First-principles data

Task: estimate the harmonic transition-state theory on rev-vdW-DF2 result for formation of cyclo[CH₂CH₂CHCHCH]* and H* from cyclo[CH₂CH₂CH₂CHCH]* on the Pt(111) facet (remark: this method missed its lab check on barriers).
Answer: log₁₀ of the forward rate constant kf (s⁻¹) at 200 °C 6.6, log₁₀ of the forward rate constant kf (s⁻¹) at 300 °C 7.8, log₁₀ of the forward rate constant kf (s⁻¹) at 400 °C 8.6, log10 kb (s⁻¹ per site, unit coverages) at 300 °C 5.0 and log10 of the reaction probability per gas-surface collision at 300 °C 0.0

Q: What does harmonic transition-state theory on optB88-vdW//rev-vdW-DF2 give for the reaction RuOF₄* + Zn* → RuOF₃* + ZnF* on Ru(0001) precovered with 15.7 Zn per nm² (in-plane cell area 1.02 nm²) (remark: the same calculation in rev-vdW-DF2 missed its lab check on clean surfaces' barriers; an adsorbed state may be short-lived; the path may rise further; the barrier may be too low, as DFT didn't follow the whole path; a lower minimum lies just before the saddle; only an estimate, as no saddle converged; may be too fast, as any rise to the separated fragments isn't counted)?
A: The log10 of the site-normalized forward rate constant in s⁻¹ at unit coverages, 200 °C is 13.0, the log10 of the site-normalized forward rate constant in s⁻¹ at unit coverages, 300 °C is 13.1 and the log10 of the site-normalized forward rate constant in s⁻¹ at unit coverages, 400 °C is 13.1.

Task: estimate the harmonic transition-state theory on rev-vdW-DF2 result for the reaction SiIOC(CH3)(CHC(CH3)(O))* → SiOC(CH3)(CHC(CH3)(O))* + I* on Ni/Si-terminated NiSi(010) (axes b < a < c) (remark: this method missed its lab check on barriers; the saddle has no imaginary mode on a rigid slab).
Answer: log₁₀ of the forward rate constant kf (s⁻¹) at 200 °C 5.1, log₁₀ of the forward rate constant kf (s⁻¹) at 300 °C 6.5, log₁₀ of the forward rate constant kf (s⁻¹) at 400 °C 7.5 and log10 kb (s⁻¹ per site, unit coverages) at 300 °C 6.1

Task: estimate the harmonic transition-state theory on optB88-vdW//rev-vdW-DF2 result for the fragmentation of adsorbed CH₃N(CH₃)CHCH into N(CH₃)₂ and C₂H₂ adspecies on Al-terminated NiAl(100) (remark: the same calculation in rev-vdW-DF2 missed its lab check on barriers).
Answer: log₁₀ of the forward rate constant kf (s⁻¹) at 200 °C 10.1, log₁₀ of the forward rate constant kf (s⁻¹) at 300 °C 10.9, log₁₀ of the forward rate constant kf (s⁻¹) at 400 °C 11.5 and log10 kb (s⁻¹ per site, unit coverages) at 300 °C 4.6

Task: estimate the harmonic transition-state theory on RPBE//rev-vdW-DF2 result for the reaction Ni(CH2CHCH2)(Cp)* → Ni(CH2CCH2)(Cp)* + H* on Si-terminated NiSi2(111) precovered with 5.2 CH3 per nm² (in-plane cell area 1.15 nm²) (remark: DFT didn't follow the whole path; may be too fast, as any rise to the separated fragments isn't counted; the reactant is unbound in this method, so this means little).
Answer: log₁₀ of the forward rate constant kf (s⁻¹) at 200 °C -5.7, log₁₀ of the forward rate constant kf (s⁻¹) at 300 °C -2.3 and log₁₀ of the forward rate constant kf (s⁻¹) at 400 °C 0.1

Task: estimate the harmonic transition-state theory on optB88-vdW//rev-vdW-DF2 result for the reaction CH3C(CH2)CH3* → CH3C(CH2)CH2* + H* on Hf/N-terminated HfN(100) (remark: the same calculation in rev-vdW-DF2 missed its lab check on barriers).
Answer: log₁₀ of the forward rate constant kf (s⁻¹) at 200 °C 4.1, log₁₀ of the forward rate constant kf (s⁻¹) at 300 °C 5.6, log₁₀ of the forward rate constant kf (s⁻¹) at 400 °C 6.6, log10 kb (s⁻¹ per site, unit coverages) at 300 °C -1.5 and log10 of the reaction probability per gas-surface collision at 300 °C -1.6

Task: estimate the harmonic transition-state theory on RPBE//rev-vdW-DF2 result for the dissociation of adsorbed H₂O₂ into adsorbed OOH and H on Cl-precovered Mo(110) (8.9 Cl atoms per nm²) (in-plane cell area 1.12 nm²) (remark: an adsorbed state may be short-lived; only a state on top of the layer, and a chemisorbed one may have been missed; only an estimate, as no saddle converged; may be too fast, as any rise to the separated fragments isn't counted; a reactant or product has no intact minimum; the reactant is unbound in this method, so this means little).
Answer: log₁₀ of the forward rate constant kf (s⁻¹) at 200 °C -4.3, log₁₀ of the forward rate constant kf (s⁻¹) at 300 °C -1.6 and log₁₀ of the forward rate constant kf (s⁻¹) at 400 °C 0.3

Task: estimate the harmonic transition-state theory on rev-vdW-DF2 result for the surface reaction CH₃CH(CH₃)NCHCHNC(CH₃)CH₃_ads → CH₃CH(CH₃)NCHCNC(CH₃)CH₃_ads + H_ads on single-crystal Ni(111) (remark: this method missed its lab check on barriers).
Answer: log₁₀ of the forward rate constant kf (s⁻¹) at 200 °C 10.3, log₁₀ of the forward rate constant kf (s⁻¹) at 300 °C 10.8, log₁₀ of the forward rate constant kf (s⁻¹) at 400 °C 11.2 and log10 kb (s⁻¹ per site, unit coverages) at 300 °C 7.7

Q: What does harmonic transition-state theory on RPBE//rev-vdW-DF2 give for the surface reaction CH₃CH₂I_ads → CH₃CHI_ads + H_ads on single-crystal W(110) (remark: the path may rise further; only an estimate, as no saddle converged; a reactant or product has no intact minimum; further bonds break past the saddle)?
A: The log₁₀ of the forward rate constant kf (s⁻¹) at 200 °C is 10.1, the log₁₀ of the forward rate constant kf (s⁻¹) at 300 °C is 10.4, the log₁₀ of the forward rate constant kf (s⁻¹) at 400 °C is 10.6 and the log10 of the reaction probability per gas-surface collision at 300 °C is -1.6.

Q: What does harmonic transition-state theory on RPBE//rev-vdW-DF2 give for scission of surface-bound CCHCHCHCCHCHC into surface-bound CHCHCHC and CCHCHC on Rh(111) predosed with O to 6.0 atoms/nm² (in-plane cell area 1.01 nm²) (remark: the layer rearranges into a higher form than its reference, and a lower one may exist)?
A: The log₁₀ of the forward rate constant kf (s⁻¹) at 200 °C is 2.0, the log₁₀ of the forward rate constant kf (s⁻¹) at 300 °C is 4.0 and the log₁₀ of the forward rate constant kf (s⁻¹) at 400 °C is 5.4.

Q: What does harmonic transition-state theory on r2SCAN+rVV10//rev-vdW-DF2 give for the surface dissociation step CH₃CH₂CCHCCHCH* + * → CH₃CHCCHCCHCH* + H* on Co/Si-terminated CoSi₂(110) (remark: the same calculation in rev-vdW-DF2 missed its lab check on barriers)?
A: The log₁₀ of the forward rate constant kf (s⁻¹) at 200 °C is 9.4, the log₁₀ of the forward rate constant kf (s⁻¹) at 300 °C is 10.0, the log₁₀ of the forward rate constant kf (s⁻¹) at 400 °C is 10.4 and the log10 kb (s⁻¹ per site, unit coverages) at 300 °C is 9.2.

Q: What does harmonic transition-state theory on rev-vdW-DF2 give for the reaction Co(tmeda)(C2H4)* → Co(tmeda)* + C2H4* on Co(0001) (tmeda: tetramethylethylenediamine) (remark: this method missed its lab check on barriers)?
A: The log₁₀ of the forward rate constant kf (s⁻¹) at 200 °C is 12.0, the log₁₀ of the forward rate constant kf (s⁻¹) at 300 °C is 12.1, the log₁₀ of the forward rate constant kf (s⁻¹) at 400 °C is 12.2 and the log10 kb (s⁻¹ per site, unit coverages) at 300 °C is 6.9.

Q: What does harmonic transition-state theory on r2SCAN+rVV10//rev-vdW-DF2 give for the reaction Ti(CH3)2Cp2* → Ti(cyclo[CCHCHCHCH])(CH3)2(Cp)* + H* on Si-terminated C54-TiSi2(111) precovered with 5.5 I per nm² (1.82 nm² cell) (remark: the same calculation in rev-vdW-DF2 missed its lab check on clean surfaces' barriers; the surface itself rearranges; the layer rearranges into a higher form than its reference, and a lower one may exist; may be too fast, as any rise to the separated fragments isn't counted)?
A: The log₁₀ of the forward rate constant kf (s⁻¹) at 200 °C is -0.9, the log₁₀ of the forward rate constant kf (s⁻¹) at 300 °C is 1.3, the log₁₀ of the forward rate constant kf (s⁻¹) at 400 °C is 3.0 and the log10 of the unblocked reaction probability per gas-surface encounter at 300 °C (no blocking by the layer) is -10.9.

Q: What does harmonic transition-state theory on r2SCAN+rVV10//rev-vdW-DF2 give for the reaction SiH3Cl* → SiH2Cl* + H* on Si-terminated MnP-type RhSi(011) (axes b < a < c) precovered with 4.4 CH2CHCH2 per nm² (in-plane cell area 1.58 nm²) (remark: the same calculation in rev-vdW-DF2 missed its lab check on clean surfaces' barriers; an adsorbed state may be short-lived; the layer rearranges into a higher form than its reference, and a lower one may exist; DFT didn't follow the whole path)?
A: The log₁₀ of the forward rate constant kf (s⁻¹) at 200 °C is 3.7, the log₁₀ of the forward rate constant kf (s⁻¹) at 300 °C is 5.0 and the log₁₀ of the forward rate constant kf (s⁻¹) at 400 °C is 5.9.

Task: estimate the harmonic transition-state theory on RPBE//rev-vdW-DF2 result for the reaction Al(CH3CH(CH2)CH3)3Cl* + NiCl* → Al(CH3CH(CH2)CH3)2Cl* + Ni(CH3CH(CH2)CH3)Cl* on Al-terminated Ni2Al3(10-11) (remark: the saddle is only one stage's, and another may be higher; DFT didn't follow the whole path; the saddle is mainly another motion than the bond's breaking).
Answer: log10 of the site-normalized forward rate constant in s⁻¹ at unit coverages, 200 °C 4.2, log10 of the site-normalized forward rate constant in s⁻¹ at unit coverages, 300 °C 5.6, log10 of the site-normalized forward rate constant in s⁻¹ at unit coverages, 400 °C 6.7 and log10 kb (s⁻¹ per site, unit coverages) at 300 °C 2.6

Task: estimate the harmonic transition-state theory on RPBE//rev-vdW-DF2 result for the reaction CH2NH* → CH2N* + H* on Al/Cu-terminated θ-CuAl2(101).
Answer: log₁₀ of the forward rate constant kf (s⁻¹) at 200 °C -0.8, log₁₀ of the forward rate constant kf (s⁻¹) at 300 °C 1.7, log₁₀ of the forward rate constant kf (s⁻¹) at 400 °C 3.4, log10 kb (s⁻¹ per site, unit coverages) at 300 °C 3.6 and log10 of the reaction probability per gas-surface collision at 300 °C -8.3

Q: What does harmonic transition-state theory on optB88-vdW//rev-vdW-DF2 give for the reaction of adsorbed HfBr₄ with adsorbed SiH₃ to adsorbed HfBr₃ and adsorbed SiH₃Br on Si-terminated HfSi(210) (axes b < c < a) (remark: the same calculation in rev-vdW-DF2 missed its lab check on barriers; close to its periodic image, so may depend on the cell's size; a lower minimum lies just before the saddle)?
A: The log10 of the site-normalized forward rate constant in s⁻¹ at unit coverages, 200 °C is -1.3, the log10 of the site-normalized forward rate constant in s⁻¹ at unit coverages, 300 °C is 1.3 and the log10 of the site-normalized forward rate constant in s⁻¹ at unit coverages, 400 °C is 3.0.

Task: estimate the harmonic transition-state theory on RPBE//rev-vdW-DF2 result for the reaction Al(C2H5)* + H* → Al* + C2H6* on Al-terminated D023-ZrAl3(110).
Answer: log10 of the site-normalized forward rate constant in s⁻¹ at unit coverages, 200 °C -6.4, log10 of the site-normalized forward rate constant in s⁻¹ at unit coverages, 300 °C -2.9, log10 of the site-normalized forward rate constant in s⁻¹ at unit coverages, 400 °C -0.5 and log10 kb (s⁻¹ per site, unit coverages) at 300 °C -5.3

Q: What does harmonic transition-state theory on r2SCAN+rVV10//rev-vdW-DF2 give for the reaction Al(N(CH3)2)(EtCp)* → Al(N(CH3)2)* + (EtCp)* on Al/Ru-terminated RuAl(110) (remark: the same calculation in rev-vdW-DF2 missed its lab check on barriers; an adsorbate's ring lies on the surface, and has nearly left its metal; the barrier may be far too high, as the top wasn't joined to the reactant; no saddle, as the path falls straight to the products; the slab's lower magnetic state isn't used)?
A: The log₁₀ of the forward rate constant kf (s⁻¹) at 200 °C is 12.9, the log₁₀ of the forward rate constant kf (s⁻¹) at 300 °C is 13.1 and the log₁₀ of the forward rate constant kf (s⁻¹) at 400 °C is 13.1.

Task: estimate the harmonic transition-state theory on RPBE//rev-vdW-DF2 result for the surface step Al(CH₃)₃(ads) → Al(CH₃)₂(ads) + CH₃(ads) on Al/Ir-terminated IrAl(110) with a preadsorbed CH₃ coverage of 7.8 nm⁻² (in-plane cell area 1.02 nm²) (remark: an adsorbed state may be short-lived; the surface itself rearranges; the layer rearranges into a higher form than its reference, and a lower one may exist; getting through the layer probably has a higher barrier; no saddle was found on the path; the reactant is unbound in this method, so this means little).
Answer: log₁₀ of the forward rate constant kf (s⁻¹) at 200 °C -23.4, log₁₀ of the forward rate constant kf (s⁻¹) at 300 °C -17.6 and log₁₀ of the forward rate constant kf (s⁻¹) at 400 °C -13.5

Q: What does harmonic transition-state theory on RPBE//rev-vdW-DF2 give for the decomposition of adsorbed Ir(acac)3 to adsorbed Ir(acac)2 and adsorbed acetylacetonate on the iridium (211) surface precovered with 2.2 boron atoms per square nanometer (1.82 nm² cell, acac: acetylacetonate) (remark: DFT didn't follow the whole path; may be too fast, as any rise to the separated fragments isn't counted)?
A: The log₁₀ of the forward rate constant kf (s⁻¹) at 200 °C is 0.8, the log₁₀ of the forward rate constant kf (s⁻¹) at 300 °C is 2.8, the log₁₀ of the forward rate constant kf (s⁻¹) at 400 °C is 4.2 and the log10 of the reaction probability per gas-surface collision at 300 °C is -18.4.

Task: estimate the harmonic transition-state theory on r2SCAN+rVV10//rev-vdW-DF2 result for the decomposition of CH₃OH* to CH₂OH* and H* on the Sc/Si-terminated (010) surface of ScSi indexed with c < a < b (remark: the same calculation in rev-vdW-DF2 missed its lab check on barriers).
Answer: log₁₀ of the forward rate constant kf (s⁻¹) at 200 °C 0.9, log₁₀ of the forward rate constant kf (s⁻¹) at 300 °C 2.8, log₁₀ of the forward rate constant kf (s⁻¹) at 400 °C 4.2, log10 kb (s⁻¹ per site, unit coverages) at 300 °C 1.3 and log10 of the reaction probability per gas-surface collision at 300 °C -4.6

Q: What does harmonic transition-state theory on r2SCAN+rVV10//rev-vdW-DF2 give for the Si₂Cl₆* → SiCl₂SiCl₃* + Cl* step on Si-terminated NbSi₂(101̄2) at a CH₃O precoverage of 3.9 nm⁻² (in-plane cell area 1.53 nm²) (remark: the same calculation in rev-vdW-DF2 missed its lab check on clean surfaces' barriers; the surface itself rearranges; the layer rearranges into a higher form than its reference, and a lower one may exist; an adsorbed state may be short-lived; may be too fast, as any rise to the separated fragments isn't counted)?
A: The log₁₀ of the forward rate constant kf (s⁻¹) at 200 °C is 5.7, the log₁₀ of the forward rate constant kf (s⁻¹) at 300 °C is 6.9 and the log₁₀ of the forward rate constant kf (s⁻¹) at 400 °C is 7.8.

Q: What does harmonic transition-state theory on RPBE//rev-vdW-DF2 give for the reaction Al(CH3CH(CH2)CH3)(dmap)* → Al(CH3CH(CH2)CH3)* + dmap* on Al/Cu-terminated η2-CuAl(001) (axes b < c < a) (dmap: 1-dimethylamino-2-propoxide) (remark: DFT didn't follow the whole path)?
A: The log₁₀ of the forward rate constant kf (s⁻¹) at 200 °C is -1.3, the log₁₀ of the forward rate constant kf (s⁻¹) at 300 °C is 1.2, the log₁₀ of the forward rate constant kf (s⁻¹) at 400 °C is 3.0 and the log10 kb (s⁻¹ per site, unit coverages) at 300 °C is 2.6.